Simulation summary

| Formula | Case | Functional | Remark | Ge-Br distance at the transition state (a bond that the reaction forms) [Å] | Scissile Ge–Br bond length in the transition structure [angstrom] | Scissile Ge–Ge bond length in the transition-state geometry [angstrom] |
|---|---|---|---|---|---|---|
| dimerized Ge(100)-(2×1) with one terminal Ge-H bond per dimer atom | etch step (*Ge)GeBr3 → *GeBr + GeBr2(g) (GeBr2 leaving; once the site has reacted with 2 HBr), 1.28 nm² supercell | r2SCAN+rVV10 | the saddle covers only part of the step | 2.95 | 2.56 | 3.01 |